## SnGe2SSe5 (Cm), +2.4% biaxial strain in the (001) plane, other dimensions held
r2SCAN+D3(BJ) results
E_strain: 13.03 meV atom⁻¹
avg. in-plane stress (+ = tension): 3.574 GPa

## Fe3Ir8 (C2/m), +1.12% shear strain between [001] and [010]
DFT (r2SCAN) results
remark: doubtful
E_strain: 1.052 meV atom⁻¹
shearing stress: 2.195 GPa

## BaCa2Sn (Cmcm), -0.8% biaxial strain in the (001) plane
MACE-MPA-0 (machine-learned potential) results
remark: doubtful: it relaxed to a cell whose proportions differ from the given one's by over 8%
E_strain: 0.741 meV atom⁻¹
avg. in-plane stress (+ = tension): -0.374 GPa

## h-ZrRuP (P-62m), +1% biaxial strain in the (11-20) plane, other dimensions held
PET-OMAD-S (machine-learned potential) results
E_strain: 4.175 meV atom⁻¹
avg. in-plane stress (+ = tension): 4.421 GPa

## In4GaP4Bi (R3m), -3% biaxial strain in the (0001) plane, other dimensions held
GFN1-xTB (tight binding) results
E_strain: 22.51 meV atom⁻¹
avg. in-plane stress (+ = tension): -4.585 GPa

## BiTeS (C2/m), +1% biaxial strain in the (001) plane
PET-OMAD-S (machine-learned potential) results
E_strain: 0.336 meV atom⁻¹
avg. in-plane stress (+ = tension): 0.313 GPa

## ilmenite-type LiNbO3, +1.8% shear strain between [1-100] and [0001]
DFT (PBEsol) results
E_strain: 0.240 meV atom⁻¹
shearing stress: 0.372 GPa

## In8As7Sb (R3), -3% uniaxial strain along [11-20]
DFT (PBEsol) results
E_strain: 5.067 meV atom⁻¹
σ (uniaxial, tension positive): -1.938 GPa

## CuGaTeS (Cc), -1% biaxial strain in the (001) plane
PET-MAD-S 1.6 (machine-learned potential) results
E_strain: 1.016 meV atom⁻¹
avg. in-plane stress (+ = tension): -0.733 GPa

## Ge2TeS3 (C2), -0.5% uniaxial strain along [010]
PET-OMat-S+D3(BJ) (machine-learned potential) results
E_strain: 0.046 meV atom⁻¹
σ (uniaxial, tension positive): -0.114 GPa

## Zn2SiO4-V (Imma), -3.6% biaxial strain in the (100) plane
rigid-ion Morse (force field) results
E_strain: 30.01 meV atom⁻¹
avg. in-plane stress (+ = tension): -14.82 GPa

## Cd5Zn2S6Se (R3m), -1% uniaxial strain along [0001]
PET-OMAD-S (machine-learned potential) results
E_strain: 0.541 meV atom⁻¹
σ (uniaxial, tension positive): -0.750 GPa

## BiSbO2Se (Cmmm), -1.5% biaxial strain in the (001) plane
MS1 results
E_strain: 5.110 meV atom⁻¹
avg. in-plane stress (+ = tension): -2.747 GPa

## HfVMo2N4 (P3m1), -1% biaxial strain in the (0001) plane
DFT (r2SCAN) results
E_strain: 3.828 meV atom⁻¹
avg. in-plane stress (+ = tension): -6.042 GPa

## NbAg2 (P6/mmm), +1.12% shear strain between [0001] and [1-100]
PET-MAD-S 1.6 (machine-learned potential) results
E_strain: 0.144 meV atom⁻¹
shearing stress: 0.257 GPa

## BeO (P4_2/mnm), -1% biaxial strain in the (001) plane
PET-OMAD-S+D3(BJ) (machine-learned potential) results
E_strain: 1.706 meV atom⁻¹
avg. in-plane stress (+ = tension): -3.909 GPa

## Ta2V3W (R-3m), +2% biaxial strain in the (11-20) plane, other dimensions held
PET-OMAD-S (machine-learned potential) results
E_strain: 16.47 meV atom⁻¹
avg. in-plane stress (+ = tension): 8.342 GPa

## Zr3Pd5 (P4/mmm), +0.75% uniaxial strain along [110]
PET-OMat-S (machine-learned potential) results
E_strain: 0.596 meV atom⁻¹
σ (uniaxial, tension positive): 1.440 GPa

## CdHg3S4 (R3m), +0.8% uniaxial strain along [1-100]
DFT (PBEsol) results
E_strain: 0.208 meV atom⁻¹
σ (uniaxial, tension positive): 0.368 GPa

## palmierite-type Sr3V2O8, +3% biaxial strain in the (0001) plane, other dimensions held
CHGNet 0.3.0 (machine-learned potential) results
E_strain: 9.249 meV atom⁻¹
avg. in-plane stress (+ = tension): 3.031 GPa

## Sr2Pt4AgSb3 (P-4m2), -3% uniaxial strain along [001]
DFT (r2SCAN) results
E_strain: 3.817 meV atom⁻¹
σ (uniaxial, tension positive): -2.003 GPa

## Cd2Mg4S5Se (P3m1), +4.5% shear strain between [11-20] and [0001]
PET-MAD-S 1.6 (machine-learned potential) results
E_strain: 2.656 meV atom⁻¹
shearing stress: 0.749 GPa

## YCo3 (R-3m), +0.8% uniaxial strain along [0001]
MACE-MPA-0 (machine-learned potential) results
E_strain: 0.442 meV atom⁻¹
σ (uniaxial, tension positive): 1.209 GPa

## MnZnGa4O8 (F-43m), +2% biaxial strain in the (111) plane, other dimensions held
MACE-MPA-0 (machine-learned potential) results
E_strain: 10.11 meV atom⁻¹
avg. in-plane stress (+ = tension): 6.994 GPa